{"formula": "β-Ga2O3", "sg": "C2/m", "case": "calcium–vacancy complex (Ca_{Ga}–V_{O}), charge +1, on the Ga site with 4 O at 1.84 to 1.87 Å, the O site with 3 Ga at 1.84 to 1.94 Å and the Ga site with 6 O at 1.94 to 2.07 Å, atom: O with 2 Ga at 1.80 to 1.89 Å and 1 Ca at 2.17 Å, 2.2 Å from the defect", "xc": "r²SCAN ΔSCF", "remark": "such values missed their lab check", "ΔE_B(O 1s) relative to the same site in the perfect lattice [eV]": -0.49, "O 1s binding energy minus its site-averaged value in the defect-free lattice [eV]": -0.72, "initial-state O 1s binding-energy shift with respect to the corresponding site in the pristine crystal [eV]": -0.59, "final-state relaxation contribution to the O 1s BE shift from the perfect-lattice value at the same site [eV]": 0.10}
{"formula": "hydroxylated m-HfO2(001) at a bridging OH coverage of 7.6 nm⁻²", "case": "O atom (bonded to N, and to Hf of the surface) of intact adsorbed N2O, coverage 0.95 per nm²", "xc": "PBEsol ΔSCF on r²SCAN+rVV10 geometries", "remark": "not checked against measurements; less sure, as electrons probably drifted into a level that the hole pulls down", "ΔBE(O 1s) vs. O bonded to N in N2O(g) [eV]": -0.95}
{"formula": "a-HfO2/a-Al2O3 stack", "case": "O atom (bonded to 3 Al at 1.77 to 1.84 Å; 3.4 Å from the defect's centre; 4.7 Å into the amorphous Al2O3 from the other interface) at an O vacancy (charge +2; 5.1 Å into the amorphous Al2O3 from the interface) in a stack", "xc": "r²SCAN ΔSCF on HSE06 geometries", "remark": "atoms' shifts narrowly missed their lab check; one small model of the interface; includes a wider rearrangement of the stack", "O 1s CLS vs. mean BE inside defect-free a-Al2O3 [eV]": 1.28}
{"formula": "amorphous oxide of In and Zn in the atomic ratio 5:1", "case": "O atom (neighbours In at 2.09 Å (which has 5 O), In at 2.10 Å (5 O), In at 2.27 Å (6 O), In at 2.34 Å (5 O); 2.43 Å from the defect) at an O vacancy holding one H (charge -1; as H on metal; the missing O was bonded to 4 In; nearest metals In at 2.0 Å, In at 2.2 Å, In at 2.3 Å, In at 2.4 Å and Zn at 3.3 Å)", "xc": "HSE06 ΔSCF on r²SCAN geometries", "remark": "not checked against measurements; a learned potential made the glass; it may ionize in a larger cell; metals trap two of the electrons, and in HSE06 such forms are almost never as stable as charge +1; without the cell's charged background, about 0.2 eV higher per unit of positive charge", "O 1s binding energy relative to the average for oxygen in the defect-free film [eV]": 0.01}
{"formula": "(0001) face of hexagonal-phase La2O3 after hydroxylation, with OH at an areal density of 10.0 nm⁻²", "case": "surface O atom (bonded to 3 La, and to Hf of the adsorbate; 0.7 Å below the adsorbate-free surface's top heavy atom) beside intact adsorbed HfCl4, coverage 0.83 per nm²", "xc": "r²SCAN ΔSCF on r²SCAN+rVV10 geometries", "remark": "its lab check passed, but had no case like this; one of several forms of this termination; the surface is metastable, as it has a lower form; the substrate's O line converged slowly; a bond of the surface opens; a little less sure, as it converged slowly", "oxygen 1s core-electron binding energy shift (ΔCEBE) from the same level in the substrate [eV]": 1.06, "ΔBE_final(O 1s) vs. substrate peak [eV]": 0.25}
{"formula": "amorphous oxide of Ga and Zn in the atomic ratio 2:1", "case": "O atom (neighbours Ga at 1.83 Å (which has 4 O), Ga at 1.85 Å (4 O), Zn at 1.97 Å (4 O)), defect-free, quenched sample 5", "xc": "HSE06 ΔSCF on r²SCAN geometries", "remark": "not checked against measurements; a learned potential made the glass", "O 1s binding energy relative to the average for oxygen in the defect-free film [eV]": 0.06}
{"formula": "amorphous In-Ga oxide (In:Ga = 3:1)", "case": "O atom (neighbours In at 2.02 Å (which has 4 O), In at 2.10 Å (5 O), In at 2.12 Å (6 O); 3.16 Å from the defect) at an O vacancy (charge +2; the missing O was bonded to 2 In and 1 Ga; nearest metals Ga at 2.1 Å, In at 2.5 Å, In at 2.7 Å, In at 3.1 Å and In at 3.2 Å)", "xc": "LAK ΔSCF on r²SCAN geometries", "remark": "not checked against measurements; a learned potential made the glass; without the cell's charged background, about 0.2 eV higher per unit of positive charge", "O 1s binding energy relative to the average for oxygen in the defect-free film [eV]": -0.38}
{"formula": "rutile TiO2", "case": "scandium replacing titanium, charge -1, atom: O with 2 Ti at 1.90 to 1.91 Å and 1 Sc at 2.07 Å, 2.1 Å from the defect", "xc": "r²SCAN ΔSCF", "remark": "such values missed their lab check", "O 1s core-level binding energy shift from the defect-free crystal [eV]": -0.13, "O 1s initial-state CLS vs. defect-free bulk [eV]": -0.23, "core-hole screening component of the oxygen 1s XPS chemical shift vs. the defect-free crystal [eV]": 0.10}